Calculated properties

cyclo[C(CHCH3)CHCHCHCHCH](ads) + O(ads) → cyclo[C(CHCH2)CHCHCHCHCH](ads) + OH(ads) on Mo(111)
functional: r2SCAN+rVV10//rev-vdW-DF2
remark: the same calculation in rev-vdW-DF2 missed its lab check
activation barrier from the separately adsorbed reactants: 0.81 eV

Hf0.5Zr0.5O2 (polar orthorhombic, No. 29) doped with Al and Nb on 12.5% and 12.5% of the cation sites respectively, zero stress, one Hf12Zr12Al4Nb4O64 special quasirandom structure (SQS)
functional: PBEsol
mean static permittivity (at fixed strain): 26.7
static permittivity along the long axis a (at fixed strain): 20.8
static permittivity along b (at fixed strain): 29.3
static permittivity along the polar axis c (at fixed strain): 30.1

adsorbate-free Ir(111) surface, ordered monolayer of the phosphonic acid C8H19O3P (R-PO(OH)2 → RPO3H* + ½ H2, R = octyl), 5.24 × 10¹⁴ molecules/cm², 1 per cell
functional: BEEF-vdW on rev-vdW-DF2 geometries
remark: not checked against measurements
work function of the uncoated surface: 5.72 eV

In-Ga-O in the amorphous phase (In:Ga at. ratio 3:1), H atom (neighbours Ga at 1.66 Å (which has 3 O), In at 1.96 Å (5 O); nearest O at 2.71 and 2.72 Å) at an O vacancy holding one H (charge 0; as H on metal; the missing O was bonded to 2 In and 2 Ga; nearest metals Ga at 2.0 Å, In at 2.3 Å, Ga at 2.4 Å, In at 2.4 Å and Ga at 3.4 Å)
functional: LAK on r2SCAN geometries
remark: not checked against measurements; a learned potential made the glass; it may ionize in a larger cell; this form is never the stable one in HSE06
isotropic ¹H hyperfine coupling: 1.7 MHz
principal ¹H hyperfine value (smallest in size): 1.0 MHz
principal ¹H hyperfine value (middle in size): 1.2 MHz
principal ¹H hyperfine value (largest in size): 3.0 MHz

peroxo species hosting self-trapped holes (charge state +2) in amorphous In-Ga-Zn-O (cation composition 2:1:1), within a few angstroms of a valence-band-edge oxygen atom, originally with zinc neighbors at 1.92, 1.98 and 2.09 Å and one indium at 2.13 Å
functional: r2SCAN
remark: a learned potential made the glass; not checked against measurements, and a related check on crystals missed; a single hole may be bound too weakly; one site in one model; the holes would rather be in the valence band
effective correlation energy U: -0.26 eV

the Σ5 (110)/(7-10)[001] asymmetric tilt grain boundary in bcc W
functional: r2SCAN + Landauer transport
remark: this method missed its lab check
specific resistance: 1.70 fΩ m²
mean electron reflection probability (incident from the (110) grain): 56.8 %
mean electron reflection probability (incident from the (7-10) grain): 60.9 %
Landauer conductance per area: 0.3467 ×10¹⁵ S/m²

Me-amd* + CH3OH* → HMe-amd* + CH3O* on the Ru(0001) surface, HMe-amd: N,N'-dimethylacetamidine, Me-amd: N,N'-dimethylacetamidinate
functional: RPBE//rev-vdW-DF2
remark: not checked against measurements
reaction energy (each species adsorbed separately): -0.03 eV

orthorhombic HfSi2 (Cmcm), Hf–vacancy pair on the Si sublattice
functional: PBEsol + transition-state theory with r2SCAN vibrations
remark: the same calculation in r2SCAN missed its lab check on diffusion in compounds
log10 of the defect's own diffusion coefficient in cm²/s at 300 °C (along a): -16.5

ferroelectric orthorhombic (Pca2_1) Hf0.5Zr0.5O2(001) sandwiched between short-circuited Si-terminated CoSi2(001) electrodes, 16 cation planes thick, ordered alloy, fluorite-type CoSi2 strained to fit the film, abrupt single-domain model, polarization counted from cubic fluorite, planes counted from the interface that the polarization points away from
functional: r2SCAN+rVV10
remark: not checked against measurements; the electrode is strained by up to 5.1%
out-of-plane polar cation-anion offset in cation plane 2: 0.29 Å
out-of-plane polar cation-anion offset in cation plane 3: 0.29 Å
out-of-plane polar cation-anion offset in cation plane 4: 0.29 Å
out-of-plane polar cation-anion offset in cation plane 5: 0.29 Å
out-of-plane polar cation-anion offset in cation plane 6: 0.29 Å
out-of-plane polar cation-anion offset in cation plane 7: 0.29 Å

non-crystalline TiO2 with 4.1 surface OH groups per square nanometer, reaction O-H* + HfCpCl3 → O-HfCl3* + CpH (HfCpCl3 = trichloro(cyclopentadienyl)hafnium), at a gas pressure of 10 Pa, in a 1.46 nm² simulation cell
functional: transition-state theory on HSE06-D3(BJ)//r2SCAN+rVV10
remark: r2SCAN+rVV10 missed its lab check on sticking probabilities; one patch of a glass that a learned potential made; with estimated vibrations
log10 of the rate constant of the reaction from the adsorbed state in s⁻¹ (250 °C): 1.5

non-crystalline InGaZnO4, O atom (bonded to 2 In and 1 Ga; 2.81 Å from the defect) at an O vacancy (charge 0; the missing O was bonded to 1 In, 2 Ga and 1 Zn; nearest metals Ga at 1.5 Å, Ga at 1.7 Å, Zn at 2.2 Å, In at 2.4 Å and Ga at 3.5 Å)
functional: r2SCAN
remark: not checked against measurements; a learned potential made the glass; with the core hole its sign may differ
initial-state O 1s binding-energy shift (relative to its element's mean in the defect-free film): -0.20 eV
initial-state O 1s binding-energy shift (relative to the same atom without the defect): -0.05 eV

gaseous TeMe(NHMe), name: methyl(methylamido)tellurium
functional: ωB97M-V without VV10//ωB97X-D3(BJ)
dipole moment: 1.78 D

the gas-phase dissociative electron attachment e⁻ + ZrCl2(NH2) → ZrCl(NH2) + Cl⁻
functional: CCSD(T)//ωB97X-D3(BJ)
remark: not checked against measurements; a ground state's spin is unsure
thermochemical threshold energy at 0 K: 1.94 eV

180° domain boundary on (31-40) in wurtzite ZnO, at +1% biaxial strain transverse to the polar axis, IDB* domain wall, kink-to-kink distance 3½ cells, step carried by the kinks already present
functional: LDA on r2SCAN+rVV10 geometries
remark: not checked against measurements
wall energy: 194.5 mJ/m²
barrier for the whole wall to move one step: 61.4 mJ/m²

hydroxylated β-Ga2O3(010), with 5.8 terminal OH and 5.8 bridging OH per nm², reaction O-H* + SnBr4 → O-SnBr3* + HBr (first ligand exchange), 1.37 nm² cell
functional: rev-vdW-DF2//r2SCAN+rVV10
remark: not checked against measurements
adsorption energy before reaction (negative if bound): -1.29 eV
reaction energy (from the separated reactants to the separated products): 0.16 eV
reaction energy (from the separated reactants to the separated products, at the best site found): -0.53 eV
reaction energy (from the separated reactants to the adsorbed products, before desorption): -0.22 eV
desorption energy of the gaseous product: 0.38 eV

isolated neutral Li–Hg atom pair, lowest electronic state found, unrestricted calculation
functional: scalar-relativistic r2SCAN
expectation value of S² (0.9 Å apart): 0.75
expectation value of S² (1 Å apart): 0.76
expectation value of S² (1.1 Å apart): 0.76
expectation value of S² (1.2 Å apart): 0.76
expectation value of S² (1.3 Å apart): 0.76
expectation value of S² (1.4 Å apart): 0.76

gas-phase reaction MoCl5 → MoCl4 + Cl
functional: a collision-limit estimate on CCSD(T)//PBE0-D3(BJ) with Lindemann falloff
remark: not checked against measurements
log10 of an upper bound on the rate constant in s⁻¹ (300 °C, in 100 Pa of N2): -0.3

m-HfO2, Si_Hf–Ti_Hf, charge state 0, C1 symmetry
functional: RPBE at r2SCAN's lattice
mean distance from Si to 3 O neighbours (for the defect's Si): 1.682 Å

In-Ga-O in the amorphous phase (In:Ga at. ratio 1:1), metal atom (of those within 4 Å) whose 1s level changes most at an O vacancy (charge +2)
functional: HSE06 on r2SCAN geometries
remark: such values missed their lab check; a learned potential made the glass; some sites include a lasting rearrangement of the glass
size of the quadrupole coupling C_Q of ⁷¹Ga (mean over 6 sites where that is Ga): 18.8 MHz
size of the quadrupole coupling C_Q of ⁷¹Ga (lowest of 6 sites where that is Ga): 8.0 MHz
size of the quadrupole coupling C_Q of ⁷¹Ga (highest of 6 sites where that is Ga): 26.2 MHz
scatter (1σ) of the size of the quadrupole coupling C_Q of ⁷¹Ga (over 6 sites where that is Ga): 8.2 MHz

PtCd (P4/mmm), r2SCAN structure
functional: LAK + Boltzmann transport with a constant mean free path
remark: the same calculation in r2SCAN missed its lab check; the mean Hall coefficient's sign depends on the scattering that is assumed
ordinary weak-field Hall coefficient at 295 K (negative if electron-like) (field along a): -0.612 ×10⁻¹⁰ m³/C
ordinary weak-field Hall coefficient at 295 K (negative if electron-like) (field along c): 3.93 ×10⁻¹⁰ m³/C
ordinary weak-field Hall coefficient at 295 K (negative if electron-like) (averaged over directions): 0.900 ×10⁻¹⁰ m³/C

gaseous In(OH)⁺, doublet, cation of: hydroxoindium
functional: ωB97X-D3(BJ)
harmonic wavenumber (mode 1 of 3 in ascending order): 455 cm-1
harmonic wavenumber (mode 2 of 3 in ascending order): 829 cm-1
harmonic wavenumber (mode 3 of 3 in ascending order): 3749 cm-1

(OH + H)/Ge(100)-(2×1) with one pair on every dimer and all pairs oriented alike along the row, band of the rock of CH3 bonded to N (mixed with the antisymmetric deformation of CH3 bonded to N; the highest in wavenumber of 3 such; 3 modes per cell) at the reacting site after the step O-H* + Hf(NMe2)4 → O-Hf(NMe2)3* + HNMe2, supercell cross-section 1.3 nm²
functional: r2SCAN+rVV10
remark: not checked against measurements; this method's intensities are noisy on Si and Ge, and weak ones by twofold or more; the product may have lower forms
infrared intensity (per cell, field normal to the surface): 19 km/mol

clean α-Al2O3(0001), C atom (in CH3; bonded to 3 H, and to Al of the surface) of reacted SiHMe3 (split into C2H7Si (on Al and O) and CH3 (on Al)), surface concentration Γ = 0.73 nm⁻²
functional: HSE06 ΔSCF on r2SCAN+rVV10 geometries
remark: its lab check passed, but had no case like this; other products may be lower
core-level C 1s binding energy (from the vacuum level of the adsorbate-free surface, calibrated to one measured line): 288.14 eV

amorphous 3:1:1 indium-gallium-zinc oxide, In atom (neighbours O at 2.07, 2.08, 2.12, 2.13 and 2.27 Å; nearest metal In at 3.21 Å), melt-quench model no. 2, without defects
functional: r2SCAN
remark: not checked against measurements; a learned potential made the glass
initial-state In 1s binding-energy shift (relative to its element's mean in the defect-free film): -0.16 eV

Al on Hf's site in free-standing monolayer 1T-HfS2
functional: r2SCAN+rVV10
remark: such values missed their lab check
transition level above valence band (+1/-1): 0.01 eV
transition level below conduction band (+1/-1): 1.62 eV
transition level relative to the vacuum level (+1/-1): -6.70 eV

aqueous cleavage of the Si-C bond of Si(CH2SiH3)(OH)2-CH2SiH3 (a cluster model of SiC or SiCO) by water (helped by H2PO4⁻), 3 more waters included explicitly, 1 mol dm⁻³ etchant, proceeds dissociatively
functional: ωB97M-V/SMD//B3LYP-D4
remark: this method missed its lab check; the change with temperature is unreliable
Gibbs energy barrier at 80 °C (largest rise from the reactants or any minimum reached first): 168.1 kJ/mol
log10 of the Eyring rate per bond in s⁻¹ (80 °C, 1 mol/L of etchant): -12.0
Gibbs energy barrier at 160 °C (largest rise from the reactants or any minimum reached first): 184.6 kJ/mol
log10 of the Eyring rate per bond in s⁻¹ (160 °C, 1 mol/L of etchant): -9.3

wurtzite AlN with Zn on 12.5% of the cation sites and Si on 12.5% of the cation sites, stress-free, one quasi-random Al36Zn6Si6N48 cell
functional: LDA
remark: the same calculation in r2SCAN+rVV10 missed its lab check
optical permittivity perpendicular to c: 4.70
optical permittivity along c: 4.93

gaseous Co(OAc), name: (acetato)cobalt
functional: binary-encounter-Bethe (BEB) theory on Hartree-Fock orbitals with an ωB97M-V threshold
remark: not checked against measurements; Hartree-Fock's electronic state may differ from DFT's
total electron-impact ionization cross section at 8 eV: 0.0873 Å²
total electron-impact ionization cross section at 10 eV: 0.492 Å²
total electron-impact ionization cross section at 12 eV: 0.834 Å²
total electron-impact ionization cross section at 15 eV: 1.51 Å²
total electron-impact ionization cross section at 20 eV: 3.14 Å²
total electron-impact ionization cross section at 30 eV: 5.94 Å²

activated complex in the gas-phase protolytic reaction between MoO2Br2 and HCl that yields MoO2BrCl and HBr, singlet pathway
functional: ωB97X-D3(BJ)
H-Br distance (forming bond): 1.62 Å
H-Br Mayer bond order (forming bond): 0.55

polar Pca2₁ phase of ZrO2 with 6.25 cat.% Ga and compensating vacancies on 1.56% of O sites, no applied stress, one quasirandom Zr30Ga2O63 supercell, single-domain homogeneous reversal, Pbcm-mediated, O crossing from one side of the cation planes to the other
functional: PBEsol
remark: not checked against measurements
switching barrier: 126.0 meV per formula unit
energy of the reversed state relative to the start, with the dopants left in place: 8.4 meV per formula unit
spontaneous polarization (half the charge switched along c): 70.9 μC/cm²

gaseous Si(SiH3)⁺, cation of: (silyl)silicon
functional: ωB97M-V//ωB97X-D3(BJ)
ground-state spin multiplicity: 1

the reaction CH3I* → CH3* + I* on Si-terminated PtSi(011) (axes b < a < c)
functional: rev-vdW-DF2
C-I distance in the transition state (breaking bond): 2.58 Å
magnitude of the transition state's imaginary frequency (rigid slab): 312 cm-1
net Bader charge on the adsorbate in the transition state: -0.06 e
zero-point correction to the forward barrier: -0.05 eV